Q: What does r2SCAN with HSE06 band edges give for YB12 on InGaP2(001) (remark: this method failed its lab check)?
A: The ΦBn is 0.34 eV and the ΦBp is 1.39 eV.

Task: estimate the r2SCAN with hybrid band edges result for an a-Al0.8Si0.2O1.6 gate dielectric on InSb (remark: a learned potential made the glass; this method failed its lab check).
Answer: conduction band offset (barrier for electrons) 3.478 eV and valence band offset (barrier for holes) 4.039 eV

Q: What does r2SCAN with HSE06 band edges give for Mg2La on Si(111) (remark: this method failed its lab check)?
A: The ΦBn is 0.34 eV and the ΦBp is 0.78 eV.

Q: What does r2SCAN with HSE06 band edges give for a NiSi2/CdSe (10-10) stack (remark: this method failed a lab check: a barrier's change between two contacts on one III–V crystal; this method failed a lab check: a barrier's change between two nitrides or other such compounds on Si or Ge)?
A: The ΦBn is 0.15 eV and the ΦBp is 1.27 eV.

Q: What does r2SCAN meta-GGA give for Cl_i at the PtSi(110)/Si(111) interface (sheet concentration of 1.3×10¹⁴ atoms/cm²) (remark: another sort of site lies lower; a lone dopant may differ; an idealized interface; this method failed its lab check)?
A: The n-type Schottky barrier height is 0.39 eV and the p-type Schottky barrier height is 0.38 eV.

Task: estimate the r2SCAN with hybrid band edges result for an a-La2Si2O7 gate dielectric on 3C-SiC (remark: a learned potential made the glass; this method failed its lab check).
Answer: conduction band offset (barrier for electrons) 3.373 eV and valence band offset (barrier for holes) 1.16 eV

Task: estimate the r2SCAN with HSE06 band edges result for an Er2Pt/InGaAs2 (001) stack (remark: this method failed its lab check; 4f levels left out).
Answer: ΦBn -0.32 eV and ΦBp 0.83 eV

Task: estimate the r2SCAN with hybrid band edges result for amorphous Al2Sn2O7 on GaN (remark: a learned potential made the glass; this method failed a lab check: barrier for electrons).
Answer: conduction band offset (barrier for electrons) -0.096 eV

Task: estimate the r2SCAN+rVV10 with HSE06 band edges result for monolayer SnSe2 on Cu3Au(111) (remark: this method failed a lab check: a barrier's change between two contacts, against spectra).
Answer: ΦBn -0.007 eV and ΦBp 1.442 eV

Task: estimate the r2SCAN+rVV10 with HSE06 band edges result for the cubic TiRu (111)/orthorhombic La2TiO5 (001) interface (remark: this method failed a lab check: a barrier's change between two metals on one substrate).
Answer: ΦBn 1.21 eV and ΦBp 3.89 eV

Task: estimate the r2SCAN+rVV10 with HSE06 band edges result for Fm-3m DyH2(111) on I-42m Zr3GeO8(101) (remark: this method failed a lab check: a barrier's change between two metals on one substrate; 4f levels left out).
Answer: ΦBn 0.79 eV and ΦBp 4.92 eV

Task: estimate the r2SCAN with hybrid band edges result for an a-Zr0.6Ge0.4O2 gate dielectric on 4H-SiC (remark: a learned potential made the glass; this method failed a lab check: barrier for electrons).
Answer: conduction band offset (barrier for electrons) 0.405 eV

Task: estimate the r2SCAN with hybrid band edges result for an a-Zr0.7Ti0.3O2 gate dielectric on GaN (remark: a learned potential made the glass; this method failed a lab check: barrier for electrons).
Answer: conduction band offset (barrier for electrons) 1.056 eV

Q: What does r2SCAN+rVV10 with HSE06 band edges give for Cmcm YGe(010) on Cmcm CaSO4(100) (remark: this method failed a lab check: a barrier's change between two metals on one substrate)?
A: The ΦBn is 1.94 eV and the ΦBp is 6.28 eV.

Q: What does r2SCAN with HSE06 band edges give for an YPd3/ZnO (10-10) stack (remark: this method failed its lab check)?
A: The ΦBn is -0.13 eV and the ΦBp is 2.63 eV.

Task: estimate the r2SCAN+rVV10 with HSE06 band edges result for the cubic Cr3Si (110)/orthorhombic YF3 (010) interface (remark: this method failed a lab check: a barrier's change between two metals on one substrate).
Answer: ΦBn 2.82 eV and ΦBp 7.50 eV

Task: estimate the r2SCAN+rVV10 with HSE06 band edges result for the cubic TmAu (110)/orthorhombic ScAlO3 (100) interface (remark: this method failed a lab check: a barrier's change between two metals on one substrate; 4f levels left out).
Answer: ΦBn 1.65 eV and ΦBp 4.89 eV

Task: estimate the r2SCAN with HSE06 band edges result for a HfGa3/diamond (110) stack (remark: this method failed its lab check).
Answer: ΦBn 4.21 eV and ΦBp 1.09 eV

Q: What does r2SCAN with HSE06 band edges give for a Ba/F-terminated diamond (100) stack (remark: this method failed its lab check)?
A: The ΦBn is 0.28 eV and the ΦBp is 5.01 eV.

Task: estimate the r2SCAN with HSE06 band edges result for Zr5Si3 on 6H-SiC(000-1) (remark: this method failed its lab check).
Answer: ΦBn 0.78 eV and ΦBp 2.12 eV

Q: What does r2SCAN+rVV10 with HSE06 band edges give for the orthorhombic Nb3B4 (101)/rhombohedral InSe (0001) interface (remark: this method failed a lab check: a barrier's change between two metals on one substrate)?
A: The ΦBn is 0.50 eV and the ΦBp is 0.62 eV.

Q: What does r2SCAN with HSE06 band edges give for a ScIr/GaAs (110) stack (remark: this method failed its lab check)?
A: The ΦBn is 0.40 eV and the ΦBp is 0.83 eV.

Task: estimate the r2SCAN+rVV10 with HSE06 band edges result for the orthorhombic ZrGe (110)/tetragonal MgSiAs2 (110) interface (remark: this method failed a lab check: a barrier's change between two metals on one substrate).
Answer: ΦBn 0.95 eV and ΦBp 0.80 eV

Task: estimate the r2SCAN+rVV10 with HSE06 band edges result for I4/mmm MoSi2(001) on P63mc AlN(10-10) (remark: this method failed a lab check: a barrier's change between two metals on one substrate).
Answer: ΦBn 2.34 eV and ΦBp 3.30 eV